First-principles data

Calculations on GaZn3Ni12 (P4/mmm) with DFT (r2SCAN) yield a mean Bader charge (Ni) of -0.12 e, a mean Bader charge (Zn) of 0.32 e and a mean Bader charge (Ga) of 0.46 e.
Calculations on Pd2Ir3Y2B4 (Fmmm) with DFT (r2SCAN) yield a mean Bader charge (Y) of 1.77 e, a mean Bader charge (Ir) of -1.01 e, a mean Bader charge (Pd) of -0.22 e and a mean Bader charge (B) of -0.02 e.
With DFT (r2SCAN), we obtain for Al10Pd2La (Fmmm) a mean Bader charge (La) of 1.27 e, a mean Bader charge (Pd) of -2.18 e and a mean Bader charge (Al) of 0.31 e.
Calculations on LaNiIrAs2 (P4/nmm) with DFT (r2SCAN) yield a mean Bader charge (La) of 1.60 e, a mean Bader charge (Ni) of -0.10 e, a mean Bader charge (Ir) of -0.83 e and a mean Bader charge (As) of -0.33 e.
Calculations on Rb2CsBAs2 (C2/c) with r2SCAN+rVV10 yield a mean Bader charge (Cs) of 0.73 e, a mean Bader charge (Rb) of 0.77 e, a mean Bader charge (B) of -0.28 e and a mean Bader charge (As) of -0.99 e.
With r2SCAN+U, we obtain for NpFeRb2O6 (Fm-3m) a mean Bader charge (Rb) of 0.84 e, a mean Bader charge (Fe) of 1.95 e, a mean Bader charge (Np) of 2.90 e and a mean Bader charge (O) of -1.09 e.
With DFT (r2SCAN), we obtain for Nb2Sr2O7 (C2/m) a mean Bader charge (Sr) of 1.66 e, a mean Bader charge (Nb) of 2.75 e and a mean Bader charge (O) of -1.26 e.
With DFT (r2SCAN), we obtain for Zn3CaO4 (Amm2) a mean Bader charge (Ca) of 1.55 e, a mean Bader charge (Zn) of 1.25 e and a mean Bader charge (O) of -1.32 e.